Computed values

In3As2Sb in Cm (Cm ordered phase, 44% dissimilar pairs) was studied in MACE-MPA-0 (machine-learned potential), where its K0 equals 46 GPa.
A free-standing 2D crystal of SnO was studied in DFT (PBE), where its ionisation energy equals 5.17 eV.
SrGeTeS6 in P312 was studied in DFT (r2SCAN), where its theoretical density equals 3.551 g cm⁻³, its average nearest-neighbor distance equals 2.465 angstrom, its a-axis length equals 6.274 angstrom, its c equals 6.588 angstrom and its mean distance d_avg of the 2 nearest atoms from the S site equals 2.434 angstrom.
Within DFT (PBE), TiCo2Bi in Fm-3m is found to have a volume per atom of 15.1 Å³/atom.